Simulation summary

potassium lithium platinum oxide K2Li2PtO4 (space group C2/m), ε_[001] = -0.5%, uniaxial | r²SCAN (remark: without LO-TO splitting) | ω_max(Γ) 717 cm-1
Zn-Y compound ZnY2 (space group P4/mmm) | GGA-PBEsol (remark: without LO-TO splitting) | ω_max(Γ) 149 cm-1
lutetium iridium silicide LuIrSi3 (space group I4mm) | GGA-PBEsol (remark: without LO-TO splitting) | ω_max(Γ) 446 cm-1
hafnium molybdenum niobium nitride HfMo2NbN4 (space group Pmm2) | GGA-PBEsol (remark: without LO-TO splitting) | ω_max(Γ) 664 cm-1
AcK2SbS4 (space group P2/m) | PET-OMat-S (machine-learned potential) (remark: without LO-TO splitting) | ω_max(Γ) 253 cm-1
ordered Sr0.25Ca0.75O (space group Pm-3m), +1% equibiaxial strain in (001) | r²SCAN (remark: without LO-TO splitting) | ω_max(Γ) 413 cm-1
LaAu3Ge (space group Cm) | GGA-PBEsol (remark: without LO-TO splitting) | ω_max(Γ) 220 cm-1
Ba-Al-Au compound Ba2AlAu (space group P3m1) | GGA-PBEsol (remark: without LO-TO splitting) | ω_max(Γ) 227 cm-1
Sc4BiTe4 (space group C2/m) | GGA-PBEsol (remark: without LO-TO splitting) | ω_max(Γ) 229 cm-1
HgCd3STe3 (space group R3m) | GGA-PBEsol (remark: without LO-TO splitting) | ω_max(Γ) 261 cm-1
ordered MgS0.6Se0.4 (space group I-4m2) | r²SCAN (remark: without LO-TO splitting) | ω_max(Γ) 391 cm-1
hafnium tungsten molybdenum silicide HfW2MoSi4 (space group Pm) | GGA-PBEsol (remark: without LO-TO splitting) | ω_max(Γ) 464 cm-1
strontium zinc gallium germanide SrZn2GaGe (space group I4mm) | PET-OMAD-S (machine-learned potential) (remark: without LO-TO splitting) | ω_max(Γ) 217 cm-1
magnesium zinc oxide MgZn2O3 (space group I4/mmm), P = 1.5 GPa | GGA-PBEsol (remark: without LO-TO splitting) | ω_max(Γ) 519 cm-1
titanium vanadium molybdenum oxide TiV2MoO6 (space group R3) | r²SCAN (remark: doubtful; without LO-TO splitting) | ω_max(Γ) 629 cm-1
lead tin sulfide PbSnS2 (space group Amm2) | r2SCAN+rVV10 (remark: without LO-TO splitting) | ω_max(Γ) 270 cm-1
Ti2VC2 (space group R-3m) | HSE (remark: without LO-TO splitting) | ω_max(Γ) 701 cm-1
PbSe2 (space group I4/mcm) | MACE-MPA-0 (machine-learned potential) (remark: without LO-TO splitting) | ω_max(Γ) 203 cm-1
K2ScF5 (space group P4/mmm) | PET-MAD-S 1.6 (machine-learned potential) (remark: without LO-TO splitting) | ω_max(Γ) 561 cm-1
MnFeO3 (space group R3) | GGA-PBEsol (remark: without LO-TO splitting) | ω_max(Γ) 562 cm-1
TaNbBi2O10 (space group Amm2) | HISS (remark: without LO-TO splitting) | ω_max(Γ) 980 cm-1
Mn5Fe (space group P-62m) | r²SCAN (remark: without LO-TO splitting) | ω_max(Γ) 292 cm-1
Ge4SF6 (space group R3), P = 4.5 GPa | r2SCAN+D3(BJ) (remark: without LO-TO splitting) | ω_max(Γ) 497 cm-1
Ti-Mo-Al compound TiMoAl (space group P6_3/mmc) | PET-MAD-S 1.6 (machine-learned potential) (remark: without LO-TO splitting) | ω_max(Γ) 397 cm-1